DFT results

We ran r2SCAN on the neutral niobium vacancy (V_Nb) in MgNb2O4 (Cc, No. 9) and found that its total magnetic moment change ΔM upon vacancy formation is 1 Bohr magnetons.
We ran r2SCAN on a Zr3Ni(010) slab (Cmcm, No. 63) (spin-unpolarized) and found that its specific surface energy is 1.6 J m-2.
When Zn4O(BO3)2 (F4132, No. 210) is calculated with r2SCAN, the modulus of elasticity in shear is 30 GPa and the Young modulus is 83 GPa.
When Cs16Ag7In8BrCl48 (I4/mmm, No. 139) is calculated with HSEsol, the cell volume per atom is 29 Å3/atom.
When HfTi4N4 (C2/c) is calculated with r2SCAN, the crystal density is 7.11 g/cm^3, the decomposition energy (negative if stable) is 37 meV atom⁻¹, the cohesive energy (E_coh) is 6.69 eV per atom and the total density of states (TDOS) at EF is 0.33 per eV per atom.
We ran r²SCAN+U on Ti3O4 (C2/m, No. 12) and found that its crystal density is 4.51 g/cm^3 and its decomposition energy (negative if stable) is 44 meV atom⁻¹.
When a ThGe(10-10) slab (P63/mmc, No. 194) is calculated with r2SCAN, the specific surface energy is 0.8 J m-2.
When calcite-type SrCO3 is calculated with HSE06, the calculated direct band gap is 6.64 eV, the calculated band gap with SOC is 6.50 eV, the crystal density is 3.38 g/cm^3 and the decomposition energy (negative if stable) is 29 meV atom⁻¹. Experimentally, SrCO3 (strontianite, Pnma) has a density of 3.785 g/cm³ (299 K, X-ray cell volume).